First-principles data

[r2SCAN0] cubic perovskite NiKF₃: calculated Eg^dir = 8.30 eV [experiment: band gap 6.2 eV (cubic perovskite, approximate value)]
[optB86b-vdW] trigonal BiTeI (P3m1, No. 156): calculated Eg^dir = 1.16 eV [experiment: BiTeI (P-3m1): band gap 0.38 eV]
[r2SCANh] chalcopyrite ZnSnP2 (I-42d): calculated Eg^dir = 1.80 eV [experiment: band gap 1.45 eV (chalcopyrite, 300 K, direct, undoped)]
[HSEsol] rocksalt KBr (Fm3̄m, No. 225): calculated Eg^dir = 5.52 eV [experiment: band gap 7.5 eV]
[revPBE+D3] rhombohedral KIO₃ (R3m, No. 160): calculated Eg^dir = 2.44 eV [experiment: KIO3 (P1): optical gap 4.02 eV (single crystal, 298 K, optical absorption edge)]
[r2SCANh] trigonal ZrRb₂F₆ (P3̄m1, No. 164): calculated Eg^dir = 8.78 eV
[vdW-DF-cx] monoclinic NiPS₃ (C2/m, No. 12): calculated Eg^dir = 0.59 eV [experiment: band gap 1.6 eV (monoclinic, approximate)]
[DD-RSH-CAM with spin-orbit coupling] rocksalt BaTe (Fm3̄m, No. 225), on the r2SCAN+rVV10 structure: calculated Eg^dir = 2.88 eV
[r2SCAN0] orthorhombic InBiBa₂S₅ (Cmc2₁, No. 36), on the r2SCAN+rVV10 structure: calculated Eg^dir = 3.66 eV
[r2SCANh] monoclinic OsO₄ (C2/c, No. 15): calculated Eg^dir = 4.67 eV
[HSE06+D3] hexagonal Cs₂W₃O₁₂Te (P6₃, No. 173): calculated Eg^dir = 4.08 eV
[r2SCAN0] orthorhombic Cr₂SiO₄ (Fddd, No. 70): calculated Eg^dir = 5.23 eV